Computed values

Compound & Symmetry & Functional & Calculated minimum direct energy gap [eV] \\
\hline
Zn$_2$CaAs$_2$ & No. 164 & HSE06@PBE & 1.173 \\